GGA-PBEsol predicts that InS2H (Pmn21) has a total magnetic moment per atom of 0.00 Bohr magnetons per atom.
r²SCAN predicts that Zn2Pt3LiH (P4/mmm) has a total magnetic moment per atom of 0.00 Bohr magnetons per atom.
r²SCAN+rVV10 gives SrHf2N3 (P-3m1) a total magnetic moment per atom of 0.00 Bohr magnetons per atom.
r²SCAN+D4 gives TeBr2 (Cmcm) a total magnetic moment per atom of 0.00 Bohr magnetons per atom.